DFT results

1T-ZrS2(0001) was studied in r2SCAN+D4, where its surface energy γ equals 0.11 J/m².